In3PTe3 (Pmn21) by DFT-r2SCAN => density 5.37 g/cm³, energy above competing phases 19 meV/atom, cohesive energy 2.90 eV/atom
AgAl3As2Te2 (P-4m2), temperature: 300 by DFT-PBEsol => lattice thermal conductivity along c at 300 K by the Boltzmann equation in PBEsol 1.32 W/(m K)